Formula & Space group & System & Functional & Remark & Result & experiment \\
\hline
rock salt LiH & - & biaxially strained by -2% in the (001) plane & GW (G₀W₀@PBE) & - & theoretical smallest direct gap 4.704 eV & - \\
InHF$_{2}$ & P4/mmm & - & r²SCAN & - & electron effective mass 0.32 m_e & - \\
AlRuBi$_{2}$O$_{6}$ & Pmm2 & lattice parameters set to Bi$_{2}$RuFeO$_{6}$ values & PBE & - & magnetic moment 0.04 μB/atom & - \\
In$_{2}$S$_{3}$ & R$\bar{3}$m & [1$\bar{1}$00] axis strained by +2%, remaining dimensions unchanged & HSE06@PBE & - & theoretical smallest direct gap 1.721 eV & unstrained In2S3 (β, I41/amd): smallest direct gap 2.03 eV (300 K, optical) \\
Pb$_{2}$SbVO$_{6}$ & Amm2 & - & PBE & - & lattice constant a 7.657 Å; lattice constant b 6.237 Å; density 5.848 g/cm³; mean distance to the nearest neighbour 1.938 Å; shortest distance from V to its first shell of neighbours 1.698 Å; longest distance from V to its first shell of neighbours 1.770 Å & - \\
Pd$_{6}$GeBi & R$\bar{3}$m & - & PBE & - & volume 16.6 Å³/atom & - \\
Ni$_{3}$Mg$_{4}$ & C2/m & biaxially strained by -3% in the (001) plane & MACE-MPA-0 (machine-learned potential) & - & volume 16.1 Å³/atom & - \\
SnCdCu$_{2}$O$_{4}$ & P4mm & - & MACE-MPA-0 (machine-learned potential) & - & formation energy -0.79 eV/atom & - \\
NbTaN$_{2}$ & P$\bar{6}$ & - & PBEsol & doubtful: it includes the strain energy of another functional's geometry & formation energy -1.34 eV/atom & - \\
CuMg$_{3}$Cl$_{8}$ & - & two-dimensional crystal & PBE & - & density of states within about 0.2 eV of the Fermi level 0.380 states/eV per atom; spin polarisation near the Fermi level -98.63 %; largest spin moment on one atom 0.527 μB & - \\
AsI$_{3}$ & R$\bar{3}$ & at 1 GPa & r2SCAN+D3(BJ) & doubtful & electron effective mass 0.50 m_e & - \\
TiO$_{2}$ & Pca2$_{1}$ & at 7.5 GPa & GLLB-SC & - & theoretical smallest direct gap 4.270 eV & TiO2 (anatase, I41/amd) at ambient pressure: smallest direct gap 3.5 eV \\
Be3ZnO4 & Amm2 & +2.4% shear strain between [001] and [010] & PBEsol & - & electron effective mass 0.47 m_e & - \\
Ni$_{3}$PdTi$_{4}$Si$_{4}$ & Pm & - & optB86b-vdW & doubtful: it includes the strain energy of another functional's geometry & formation energy -0.84 eV/atom & - \\
w-AlN & - & under +2.4% shear between [0001] and [11$\bar{2}$0] & MACE-MPA-0 (machine-learned potential) & - & energy relative to the unstrained cell 1.952 meV/atom; shear stress 2.439 GPa & - \\
TiZr$_{3}$N$_{2}$ & Pm & +2.4% biaxial (010) strain at constant perpendicular cell length & PET-MAD-S 1.6 (machine-learned potential) & - & energy relative to the unstrained cell 19.18 meV/atom; mean in-plane stress, positive in tension 7.984 GPa & - \\
PbGeSi2O8 & Pm & - & HSE06 & - & theoretical smallest direct gap 2.196 eV & - \\
Al$_{2}$CoPt & P4/mmm & - & SevenNet-0 (machine-learned potential) & - & elastic constant C44 61.25 GPa; Poisson's ratio (Hill average) 0.401 & - \\
WTa$_{3}$O$_{8}$ & P2/m & - & PBE & - & formation energy -2.39 eV/atom & - \\
Mn3Co3Sn2 & P-4m2 & -1.6% biaxial strain in the (001) plane & PBE & - & theoretical band gap 0.00 eV & - \\
Sn$_{3}$CdS$_{4}$ & P4mm & - & rev-vdW-DF2 & - & formation energy -0.41 eV/atom & - \\
Bi2O2Se & I4/mmm & -1.5% uniaxial strain along [001] & PBE+D3(BJ) & without LO-TO splitting & highest zone-center phonon 438 cm-1 & - \\
MnAgSrAs$_{2}$ & I$\bar{4}$m2 & - & SevenNet-0 (machine-learned potential) & - & bulk modulus 56 GPa & - \\
CuSrBaO$_{3}$ & Imm2 & biaxially strained by -0.75% in the (001) plane & PBEsol & - & lattice constant a 3.633 Å; lattice constant b 3.998 Å; lattice constant c 12.81 Å; density 6.005 g/cm³; mean distance to the nearest neighbour 2.152 Å; shortest distance from O to its first shell of neighbours 1.905 Å & - \\
HfZr3O8 & P-4m2 & - & mBJ & - & theoretical smallest direct gap 5.165 eV & - \\
NbScBa$_{2}$S$_{6}$ & Fm$\bar{3}$m & - & MACE-MPA-0 (machine-learned potential) & - & volume 24.6 Å³/atom & - \\
Li2CdSnS4 & I-42m & - & PBEsol+D3 & - & elastic constant C13 37.10 GPa; elastic constant C33 46.17 GPa; elastic constant C44 20.76 GPa; Poisson's ratio (Hill average) 0.342; longitudinal speed of sound in a polycrystal 4.310 km/s; transverse speed of sound in a polycrystal 2.110 km/s & - \\
Pd$_{4}$GeSi$_{3}$ & Pm & - & PET-OMat-S (machine-learned potential) & - & shear modulus (Hill average) 48.51 GPa; Young's modulus (Hill average) 130.1 GPa & - \\
NbW2C2N & P3m1 & - & LDA & - & formation energy -0.61 eV/atom & - \\
SnSrO$_{2}$ & - & two-dimensional crystal & PBEsol & doubtful & ionization potential 4.40 eV & - \\
CsTlTiF6 & P3m1 & -3% uniaxial strain along [11-20] & PBEsol & - & theoretical smallest direct gap 4.117 eV & - \\
ZrPbO$_{3}$ & Pm$\bar{3}$m & lattice parameters set to PbTiO$_{3}$ values & HSE06 & - & theoretical smallest direct gap 3.450 eV & - \\